Computed values

With r²SCAN, we obtain for TiVO<sub>4</sub> (I-4m2) (-1.5% biaxial strain in the (001) plane) a unit-cell parameter a of 3.697 Å, a c-axis lattice parameter of 9.699 Å, a ρ<sub>calc</sub> of 4.079 g/cm³, a mean nearest-neighbor separation of 1.899 Å, a shortest Ti–X distance (X in the first shell) of 1.906 Å and a maximum first-shell bond length around titanium of 2.024 Å.
With r²SCAN, we obtain for fluorite-type PtSn<sub>2</sub> (Fm-3m) (-0.75% biaxial strain in the (111) plane) a unit-cell parameter a of 6.474 Å, a ρ<sub>calc</sub> of 10.59 g/cm³, a mean nearest-neighbor separation of 2.797 Å, a shortest Pt–X distance (X in the first shell) of 2.797 Å, a maximum first-shell bond length around platinum of 2.823 Å and an ε<sub>⊥</sub> (normal to the (111) plane) of 1.032 %. Experiment gives unstrained PtSn2 (fluorite type, Fm-3m) a = 6.425 Å.
With r²SCAN, we obtain for NbCo<sub>3</sub>NiAg (R3m) (at 4 GPa) a unit-cell parameter a of 4.672 Å, a c-axis lattice parameter of 11.90 Å, a ρ<sub>calc</sub> of 9.661 g/cm³, a mean nearest-neighbor separation of 2.470 Å, a shortest Ni–X distance (X in the first shell) of 2.391 Å and a maximum first-shell bond length around nickel of 2.407 Å.
With r2SCAN+rVV10, we obtain for HfMoSn<sub>2</sub>Se<sub>8</sub> (C2/m) a unit-cell parameter a of 12.10 Å, a unit-cell edge length b of 7.428 Å, a c-axis lattice parameter of 8.979 Å, a ρ<sub>calc</sub> of 6.307 g/cm³, a mean nearest-neighbor separation of 2.630 Å and a lattice parameter β (conventional cell) of 131.7 deg.
With r²SCAN, we obtain for NbMo<sub>3</sub>CN<sub>3</sub> (P3m1) a unit-cell parameter a of 2.895 Å, a c-axis lattice parameter of 11.45 Å, a ρ<sub>calc</sub> of 8.688 g/cm³, a mean nearest-neighbor separation of 2.164 Å, a shortest Nb–X distance (X in the first shell) of 2.238 Å and a maximum first-shell bond length around niobium of 2.243 Å.
Calculations on Sr<sub>3</sub>Pb<sub>3</sub>N<sub>2</sub>Bi<sub>2</sub> (P-3m1) (at 3 GPa) with r²SCAN yield a unit-cell parameter a of 6.998 Å, a c-axis lattice parameter of 12.40 Å, a ρ<sub>calc</sub> of 8.402 g/cm³, a mean nearest-neighbor separation of 2.657 Å, a shortest Sr–X distance (X in the first shell) of 2.491 Å and a maximum first-shell bond length around strontium of 2.543 Å.
Calculations on Ge<sub>3</sub>Si<sub>4</sub>C<sub>3</sub> (R3m) (+3% uniaxial strain along [11-20]) with r²SCAN yield a unit-cell parameter a of 3.449 Å, a c-axis lattice parameter of 43.76 Å, a ρ<sub>calc</sub> of 3.981 g/cm³, a mean nearest-neighbor separation of 1.991 Å, a shortest Si–X distance (X in the first shell) of 1.883 Å and a maximum first-shell bond length around silicon of 2.395 Å.
Calculations on Hf<sub>5</sub>TaAg<sub>2</sub> (P-4m2) (+2.4% uniaxial strain along [001]) with r²SCAN yield a unit-cell parameter a of 5.405 Å, a c-axis lattice parameter of 5.531 Å, a ρ<sub>calc</sub> of 13.25 g/cm³, a mean nearest-neighbor separation of 2.785 Å, a shortest Ta–X distance (X in the first shell) of 2.766 Å and a maximum first-shell bond length around tantalum of 3.299 Å.
With r²SCAN, we obtain for Zr7Te (Fm-3m) a unit-cell parameter a of 8.973 Å, a ρ<sub>calc</sub> of 7.043 g/cm³ and a mean nearest-neighbor separation of 3.173 Å.
Calculations on CdCoO<sub>2</sub> (P4/mmm) with r²SCAN yield a unit-cell parameter a of 3.158 Å, a c-axis lattice parameter of 4.655 Å, a ρ<sub>calc</sub> of 7.275 g/cm³ and a mean nearest-neighbor separation of 2.233 Å.
Calculations on CuAg<sub>5</sub> (Cmmm) (+1.5% biaxial strain in the (001) plane) with r²SCAN yield a unit-cell parameter a of 4.087 Å, a unit-cell edge length b of 12.23 Å, a c-axis lattice parameter of 3.954 Å, a ρ<sub>calc</sub> of 10.13 g/cm³, a mean nearest-neighbor separation of 2.806 Å and a shortest Cu–X distance (X in the first shell) of 2.798 Å.
With HSE, we obtain for ordered Mg<sub>0.25</sub>Hg<sub>0.5</sub>Zn<sub>0.25</sub>Te (Pmm2) (-2% uniaxial strain along [001]) a unit-cell parameter a of 4.582 Å, a unit-cell edge length b of 9.196 Å, a c-axis lattice parameter of 6.282 Å, a ρ<sub>calc</sub> of 6.281 g/cm³, a mean nearest-neighbor separation of 2.734 Å and a shortest Te–X distance (X in the first shell) of 2.661 Å.
Calculations on a freestanding sheet of C<sub>3</sub>NH<sub>5</sub>Cl with HSE (remark: doubtful: two programs disagree under PBEsol) yield a unit-cell parameter a of 5.265 Å.
Calculations on ordered Sn<sub>2.5</sub>Si<sub>0.5</sub>C<sub>2</sub> (R3m) with r2SCAN+rVV10 yield a unit-cell parameter a of 3.117 Å, a c-axis lattice parameter of 60.92 Å, a ρ<sub>calc</sub> of 6.509 g/cm³, a mean nearest-neighbor separation of 2.207 Å, a shortest C–X distance (X in the first shell) of 1.506 Å and a maximum first-shell bond length around carbon of 1.870 Å.
Calculations on Cr<sub>3</sub>Pt<sub>7</sub> (C2/m) with r²SCAN yield a unit-cell parameter a of 14.09 Å, a unit-cell edge length b of 3.917 Å, a c-axis lattice parameter of 5.480 Å, a ρ<sub>calc</sub> of 17.08 g/cm³, a mean nearest-neighbor separation of 2.687 Å and a lattice parameter β (conventional cell) of 101.9 deg.
Calculations on Rb<sub>2</sub>FeF<sub>5</sub> (P4/mmm) (+3% uniaxial strain along [001]) with HSE yield a unit-cell parameter a of 6.253 Å, a c-axis lattice parameter of 4.085 Å, a ρ<sub>calc</sub> of 3.345 g/cm³, a mean nearest-neighbor separation of 2.203 Å, a shortest F–X distance (X in the first shell) of 1.907 Å and a maximum first-shell bond length around fluorine of 2.042 Å.